First-principles data

At the binary-encounter-Bethe (BEB) theory on G0W0 levels//ωB97X-D3(BJ) level, gaseous ReOCl2 (name: dichlorooxorhenium) (remark: not checked against measurements) shows an electron collisional ionisation rate coefficient in a Maxwellian plasma with kT_e = 2 eV of 3.7e-16 m³/s, an electron collisional ionisation rate coefficient in a Maxwellian plasma with kT_e = 3 eV of 2.8e-15 m³/s, an electron collisional ionisation rate coefficient in a Maxwellian plasma with kT_e = 5 eV of 1.8e-14 m³/s and an electron collisional ionisation rate coefficient in a Maxwellian plasma with kT_e = 10 eV of 9.3e-14 m³/s.

At the binary-encounter-Bethe (BEB) theory on G0W0 levels//ωB97X-D3(BJ) level, gaseous GeClBr2 (name: dibromochlorogermyl radical) (remark: not checked against measurements) shows an electron collisional ionisation rate coefficient in a Maxwellian plasma with kT_e = 2 eV of 4.4e-16 m³/s, an electron collisional ionisation rate coefficient in a Maxwellian plasma with kT_e = 3 eV of 3.8e-15 m³/s, an electron collisional ionisation rate coefficient in a Maxwellian plasma with kT_e = 5 eV of 2.5e-14 m³/s and an electron collisional ionisation rate coefficient in a Maxwellian plasma with kT_e = 10 eV of 1.2e-13 m³/s.